Computed values

| Formula | Symmetry | Case | Functional | Remark | Result |
|---|---|---|---|---|---|
| RuCpEt(CO)2 adsorbed on diamond(100)-(2×1), with one H on each dimer atom | - | coverage 0.99 × 10¹⁴ cm⁻², molecular state | r2SCAN+rVV10 | - | E_def,surf 0.00 eV; ΔE_def of the adsorbate 0.00 eV; interaction energy of the deformed adsorbate and surface -0.58 eV; dispersion component of the adsorption energy from the nonlocal correlation functional -0.49 eV |
| zinc-blende SiGe | F-43m | interstitial H next to interstitial O, an ordered alloy, charge -1 | r2SCAN meta-GGA | such values missed their lab check; one k-point can split like atoms by about 0.3 eV; the frozen core may make Si's shifts 10 to 20% too large | initial-state Si 2p core-level shift ΔE_B with respect to the perfect crystal for the atom at 1.1 Å from the defect centre -0.54 eV; initial-state Si 2p core-level shift ΔE_B with respect to the perfect crystal for the atom at 2.8 Å from the defect centre -0.23 eV; initial-state Si 2p core-level shift (CLS) in binding energy vs. pristine bulk, mean over 2 atoms 3.5 Å from the defect centre -0.36 eV; initial-state Si 2p core-level shift (CLS) in binding energy vs. pristine bulk, mean over 2 atoms 3.7 Å from the defect centre -0.29 eV; initial-state Si 2p core-level shift ΔE_B with respect to the perfect crystal for the atom at 4.4 Å from the defect centre -0.30 eV; initial-state Si 2p core-level shift ΔE_B with respect to the perfect crystal for the atom at 5.2 Å from the defect centre -0.48 eV |
| reactant complex (RC) of the protolysis AlF3(g) + HCl(g) → AlClF2(g) + HF(g) | - | singlet state | PBE0-D3(BJ)//ωB97X-D3(BJ) | not checked against measurements | enthalpy at 298 K with respect to the infinitely separated reactants -49.2 kJ mol⁻¹ |
| rutile SnO2 | P4_2/mnm | point defect H(i), in the q = +1 charge state | r2SCAN meta-GGA | - | Bader effective charge of an individual Sn atom at a distance of 2.7 Å from the defect center 2.57 e; Bader effective charge of an individual O atom at a distance of 3.0 Å from the defect center -1.27 e; average Bader charge of 2 Sn atoms 3.3 Å from the defect center 2.58 e; average Bader charge of 2 O atoms 3.4 Å from the defect center -1.28 e; average Bader charge of 2 O atoms 3.5 Å from the defect center -1.28 e |
| hydroxylated (-111) surface of monoclinic ZrO2, with 4.5 bridging OH groups per nm² | - | reaction C6H6N* + H2O → aniline + OH* at a full inhibitor layer of aniline (bound by aniline + OH* → C6H6N* + H2O; 2.3 per nm²), supercell area 1.33 nm², p_gas = 10 Pa | transition-state theory on rev-vdW-DF2//r2SCAN+rVV10 | r2SCAN+rVV10 missed its lab check on layers' densities and losses | log10(net TOF / s⁻¹) at 150 °C, without competing reactions 3.2; log10(net TOF / s⁻¹) at 250 °C, without competing reactions 4.5; log10(net TOF / s⁻¹) at 350 °C, without competing reactions 4.3; log10(net TOF / s⁻¹) at 450 °C, without competing reactions 3.9 |
| pristine molybdenum (110) substrate | - | C atom (bonded to 3 F and C) of intact adsorbed CF3COOH, surface concentration Γ = 0.89 nm⁻² | PBEsol ΔSCF on r2SCAN+rVV10 geometries | its lab check passed, but had no case like this | carbon 1s electron binding energy below the Fermi level after calibration against a single experimental peak 291.42 eV |
| amorphous phase of In-Ga-Zn-O with 2:1:2 cation stoichiometry | - | In atom (neighbours O at 2.11, 2.19, 2.20, 2.20, 2.21 and 2.62 Å; nearest metal Zn at 3.09 Å; 4.89 Å from the defect) at an O vacancy (charge +1; the missing O was bonded to 2 In and 2 Zn; nearest metals In at 2.3 Å, In at 2.3 Å, Zn at 2.7 Å, Zn at 3.1 Å and In at 3.7 Å) | HSE06 on r2SCAN geometries | not checked against measurements; a learned potential made the glass; it may ionize in a larger cell; this method's Ga and In couplings were 30 to 70% too small in two measured radicals; the isotropic part lacks core polarization; this form is never the stable one in HSE06 | ¹¹⁵In isotropic hyperfine coupling constant 285 MHz; ¹¹⁵In A-tensor principal value (smallest by absolute value) 282 MHz; second-strongest principal hyperfine coupling to the indium-115 nucleus 282 MHz; principal ¹¹⁵In hyperfine coupling constant of greatest magnitude 291 MHz |
| bare CoSi2(111), ending in a Si-Co-Si trilayer | - | surface Co atom (bonded to H and 7 Si; 0.5 Å below the adsorbate-free surface's top heavy atom) beside reacted SiH4 (split into SiH3 (on Co) and H (on Co and Si)), coverage 0.91 per nm² | RPBE ΔSCF on r2SCAN+rVV10 geometries | its lab check passed, but had no case like this; other products may be lower | Co 2p3/2 chemical shift referenced to the substrate's own Co 2p3/2 line -0.12 eV |
| CHCHCHC(ads) → CHCHC(ads) + CH(ads) on O-covered Ru(0001), initial O coverage 11.8 atoms nm⁻² | - | supercell area of 1.02 nm² | harmonic transition-state theory on rev-vdW-DF2 | this method missed its lab check on clean surfaces' barriers | base-10 logarithm of the forward reaction rate constant in s⁻¹ at 200 °C 3.0; base-10 logarithm of the forward reaction rate constant in s⁻¹ at 300 °C 4.7; base-10 logarithm of the forward reaction rate constant in s⁻¹ at 400 °C 6.0 |
| SiO2/Si0.75Ge0.25(001) interface with the Si0.75Ge0.25 strained to Si | - | Si dangling bond (backed by two Si and one Ge, a model of the Pb1 centre) near the interface, 1.0 Å into the Si0.75Ge0.25 from interface 1, total charge 0, reaction: Si-H + H2O → Si-OH + H2 | RPBE + transition-state theory with a kT/h prefactor | one path at one site in one model; the products have a lower arrangement; not checked against measurements | log10 of the ZPE-corrected reverse rate constant in s⁻¹ at 125 °C -3.4; log10 of the ZPE-corrected reverse rate constant in s⁻¹ at 400 °C 3.5 |
| interstitial F at the coincidence interface of Al3Sc(111) with N-terminated TiN(111) | - | one solute atom per 0.87 nm², matched at 1:4 surface cells, rotated by 0°, TiN strained by -3.4% and -3.4% | r2SCAN meta-GGA | not checked against measurements; an idealized interface, with no sites tried inside the TiN | segregation energy for the energetically preferred site, interstitial solute in bulk Al3Sc as reference (negative = stable segregation) -1.17 eV |
| nickel silicide NiSi2 | Fm-3m | random distribution of interstitial nitrogen, c = 5.8/100 per lattice site | DFT (PBEsol) | not fully relaxed | typical nearest-neighbor distance d(N–N) 3.81 Å; typical nearest-neighbor distance from N to Ni 1.89 Å; typical nearest-neighbor distance from N to Si 1.71 Å; typical nearest-neighbor distance d(Ni–Ni) 3.65 Å; typical nearest-neighbor distance from Ni to Si 2.29 Å; typical nearest-neighbor distance d(Si–Si) 2.57 Å |
| parallel-stacked 3-layer WSe2 with an AbA BcB AbA sequence | - | stacking notation starts at the bottom, capitals mark anions | rev-vdW-DF2 | not checked against measurements | interlayer distance between the facing atomic planes of layers 1 and 2 from the bottom 3.183 Å; interlayer distance between the facing atomic planes of layers 2 and 3 from the bottom 3.183 Å |
| monoclinic Hf0.5Zr0.5O2, space group P21/c, with C substituted on 3.12% of the cation sublattice | - | fully relaxed, single Zr16Hf15CO64 SQS | HSE06 on r2SCAN+rVV10 geometries | not checked against measurements | theoretical VBM–CBM gap (counting any defect levels) 5.33 eV |
| methylated amorphous SiO2 with 2.8 × 10¹⁴ Si-CH3/cm² and 1.4 × 10¹⁴ OH/cm² (SiOCH model) | - | HCOOH adsorbed, surface cell area 1.45 nm² | transition-state theory on optB88-vdW//r2SCAN+rVV10 | not checked against measurements; one patch of a glass that a learned potential made; the slab may have a lower form | activation energy of non-dissociative desorption at 250 °C (Arrhenius) 0.75 eV; log10 of the first-order rate constant for molecular desorption in s⁻¹ at 150 °C 7.7; log10 of the first-order rate constant for molecular desorption in s⁻¹ at 250 °C 9.4; log10 of the first-order rate constant for molecular desorption in s⁻¹ at 350 °C 10.6; log10 of the first-order rate constant for molecular desorption in s⁻¹ at 450 °C 11.4 |
| fluorosilicate glass (SiOF) with 7% F (modelled as Si36F8O68) | - | one Kr atom, at one cell's bottleneck, in a ring of 7 Si and 7 O atoms, centred 2.02 Å from the nearest atom of the undisturbed glass, closest contact Kr to O 2.79 Å | transition-state theory on r2SCAN+rVV10 | not checked against measurements; the glass is a bond-switching model; uncertain by an order of magnitude or more; a real film may be far more permeable | decadic logarithm of the gas permeability coefficient in mol·m⁻¹·s⁻¹·Pa⁻¹ for that cell at infinite dilution and 200 °C -27.7; decadic logarithm of the gas permeability coefficient in mol·m⁻¹·s⁻¹·Pa⁻¹ for that cell at infinite dilution and 400 °C -23.8; decadic logarithm of the gas permeability coefficient in mol·m⁻¹·s⁻¹·Pa⁻¹ for that cell at infinite dilution and 900 °C -19.7 |
| dissociation of adsorbed SiHCl into adsorbed SiCl and an adsorbed H atom on Si-terminated MnP-type RhSi(011) (axes b < a < c) | - | - | rev-vdW-DF2 | - | stretched Si-H bond length in the TS geometry (bond breaking) 1.99 Å; magnitude of the TS imaginary frequency with the slab atoms held fixed 179 cm⁻¹; net QTAIM charge on the adsorbate in the transition state 0.17 e; ΔZPE‡ (forward) -0.08 eV |
| gaseous C2H3F | - | name: fluoroethylene | ωB97M-V without VV10//ωB97X-D3(BJ) | - | magnitude of the dipole moment 1.41 D; electronic contribution to the mean static polarizability 4.18 Å³ |
| intermetallic Y2Rh3Sn5 | Cmc2_1 | after r2SCAN structural relaxation, unit cell with a < c < b | PBEsol + Boltzmann transport with a constant relaxation time | the same calculation in r2SCAN missed its lab check on Hall coefficients for a constant mean free path; so anisotropic that a polycrystal's value can lie far from the mean | weak-field ordinary Hall coefficient at 295 K with the magnetic field along the a axis 8.50 ×10⁻¹⁰ m³/C; initial slope dρ_H/dB of the ordinary Hall resistivity for B ∥ b at 295 K (negative if electron-like) 3.07 ×10⁻¹⁰ m³/C; ordinary weak-field Hall coefficient at 295 K with the field along the c axis (negative for electron-like carriers) 5.91 ×10⁻¹⁰ m³/C; orientationally averaged weak-field ordinary Hall coefficient at 295 K 5.83 ×10⁻¹⁰ m³/C |
| zinc-blende GaAs | F-43m | point defect V(As), spin-1/2 center with charge 0, near-Cs symmetry | HSE06 hybrid DFT | this charge is never the stable one | total spin-up minus spin-down population of the As atoms 0.33 electrons; total spin-up minus spin-down population of the Ga atoms 0.67 electrons |
| NH2/NH-terminated amorphous Si3N4 (4.3 NH2/nm², 4.3 NH/nm²) | - | H2 adsorbed on a full inhibitor layer of CF3COOH (bound by CF3COOH + NH2* → C2O2F3* + NH3; 3.4 per nm²), supercell area 1.16 nm², p_gas = 10 Pa | transition-state theory on r2SCAN+rVV10 | this method missed its lab check on layers' densities and losses; one patch of a glass that a learned potential made; the slab has a lower form | log10(θ) at adsorption-desorption equilibrium for the intact molecule, 250 °C, reactions ignored -7.3 |
| gas-phase ion-pair formation e⁻ + VO(OMe)2 → VO(OMe)⁻ + OCH3⁺ (rearranged) + e⁻ | - | - | B2GP-PLYP-D3(BJ)//ωB97X-D3(BJ) | not checked against measurements | 0 K thermochemical threshold energy 10.52 eV |
| freestanding HfO2 membrane with (100) faces and 6 cation layers, derived from the polar oIII polymorph (Pca2_1) | - | polar c axis, 2 O replaced with F (2 F per O) on each face of a 25 Å² surface cell | HSE06 on r2SCAN+rVV10 geometries | this method missed its lab check; the k-mesh can miss a band edge | ionisation energy I from bulk E_v (mean of top and bottom faces) 10.34 eV |
| amorphous InGaZnO4 (a-InGaZnO4) | - | Zn atom (bonded to 5 O; 2.72 Å from the defect) at interstitial H (charge +1; as a hydroxyl; nearest metals Zn at 2.2 Å, Ga at 2.3 Å, In at 2.4 Å, In at 2.6 Å and Zn at 2.7 Å) | HSE06 on r2SCAN geometries | such values missed their lab check; a learned potential made the glass | C_Q (e²qQ/h) of ⁶⁷Zn -3.9 MHz |